Simulation summary

## BeZnGa4SnGeP8 [P-421m]
r²SCAN results
formation energy: -0.41 eV per atom

## Si0.125Ge0.875/Si0.9375Sn0.0625 on Si(001)
HSE06+SOC results
electron barrier from the first layer into the second: -0.354 eV
hole barrier from the first layer into the second: 0.665 eV
computed first layer's gap: 0.534 eV
computed second layer's gap: 0.846 eV